First-principles data

Formula, Space group, Case, Theory, Remark, Result
reaction Ru(EtCp)(dmpd)* → Ru(EtCp)* + dmpd* on Ru(0001) precovered with 10.1 H per nm², -, "1.59 nm² cell, dmpd: 2,4-dimethylpentadienyl", r²SCAN+rVV10//rev-vdW-DF2, "the same calculation in rev-vdW-DF2 missed its lab check on clean surfaces' barriers; the search may have missed a lower arrangement of the layer; any barrier to entering the layer is left out; only an estimate, as no saddle converged; further bonds break past the saddle", energy of the transition state relative to the gas-phase reactant -1.01 eV
amorphous SiO2 with 4.1 OH per nm², -, "acetic acid adsorbed, 1.45 nm² cell, gas at 10 Pa", transition-state theory on ωB97M-V//r²SCAN+rVV10, not checked against measurements; one patch of a glass that a learned potential made; the slab has a lower form, "log10 of the equilibrium fractional coverage by the intact molecule, ignoring reactions (250 °C) -4.1"
aqueous reaction of water with the GeSn model cluster GeH3-SnH3 that breaks the Ge–Sn bond, -, "3 additional explicit water molecules, pure water, direct pathway without an adduct", ωB97M-V/C-PCM//B3LYP-D4, "this method missed its lab check; no saddle was found, so a constrained structure stands in for it; a structure keeps a stray imaginary mode", "Gibbs energy of the first transition state relative to the separated reactants (Ge-O forms and Ge-Sn breaks, 25 °C) 148.6 kJ/mol"
"2×1 dimer-reconstructed (100) face of Si0.5Ge0.5, with one H bonded to each dimer atom, once it has adsorbed 6.5 × 10¹⁴ O cm⁻²", -, surface unit cell of 1.23 nm², r²SCAN+rVV10, "a rebuilt layer, which a real surface needn't reach; from a provisional projection; one random arrangement of the alloy", "mean ICOHP of the intact back bonds to Ge, Si before the modification (surface Si bonded to 1 O of the added atoms) -5.37 eV; mean ICOHP of the intact back bonds to Ge, Si after the modification (surface Si bonded to 1 O of the added atoms) -5.59 eV"
dissociation of adsorbed CH2CO into adsorbed CH2C and O on Rh(111), -, -, rev-vdW-DF2, not checked against measurements, reaction energy (each species adsorbed separately) -0.28 eV
"P42/nmc tetragonal ZrO2, Mn on 3.12% of cation sites, compensating O vacancies on 1.56% of O sites", -, "fully relaxed, single Zr31MnO63 SQS", r²SCAN+rVV10, not checked against measurements, shortest edge of the pseudocubic cell 5.083 Å; middle edge of the pseudocubic cell 5.083 Å; longest edge of the pseudocubic cell 5.188 Å
monoclinic HfO2, P21/c, "vacancy of O next to interstitial H, charge -1, at a 4-fold site of O, C1 symmetry, local vibrational mode: the highest of 3", RPBE at r²SCAN's lattice, -, harmonic wavenumber 1469 cm-1
amorphous Al2O3 with 7.2 OH groups/nm², -, "C atom (in C2H6Al; bonded to 3 H and Al; one of 2 alike) of reacted AlMe3 (split into C2H6Al (on O) and CH3 (on Al)), adsorbed at an areal density of 0.90/nm²", HSE06 ΔSCF on r²SCAN+rVV10 geometries, "its lab check passed, but had no case like this; one small patch, and a learned potential made the glass; the surface is metastable, as it has a lower form; other products may be lower", "core-level C 1s binding energy (from the vacuum level of the adsorbate-free surface, calibrated to one measured line) 288.07 eV"
β-Si3N4, -, "As-on-N substitution (AsN), N sublattice position coordinated by 3 Si atoms, mean separation 1.73 Å, total spin magnetization 1 μB (charge state +1), 0 μB (charge state 0), metastable state of the 0 defect", HSE06 hybrid DFT, one charge is never the lowest (negative U); such energies were too low in their lab check, vertical emission energy if radiative (electron capture at charge +1) 2.62 eV; vertical photoionization energy (electron release from charge 0) 4.18 eV; vertical emission energy if radiative (hole capture at charge 0) 1.59 eV; vertical photoionization energy (hole release from charge +1) 3.14 eV
InGaZnO4 in a low-density amorphous state at 5.53 g/cm³, -, "O atom (bonded to 1 In and 2 Ga at 1.83 to 2.25 Å), defect-free, melt-quenched sample 5", r²SCAN with semicore states, such values missed their lab check; a learned potential made the glass, quadrupole coupling C_Q of ¹⁷O 5.12 MHz
aqueous complexation reaction [Fe(H2O)6]2+ + NH3 = [Fe(NH3)(H2O)5]2+ + H2O, -, -, PBE0-D3(BJ)/SMD//B3LYP-D4 with no outer waters, the same calculation in ωB97M-V/SMD missed its lab check; the method's mean absolute error on like measurements is 8.8 log units, log10 of the binding constant at 25 °C 5.2
wurtzite GaN co-doped with Zn (16.7% of cation sites) and Zr (16.7% of cation sites), -, "fully relaxed, single Ga32Zn8Zr8N48 SQS", r²SCAN+rVV10, not checked against measurements, electromechanical coupling kt² 8.2 %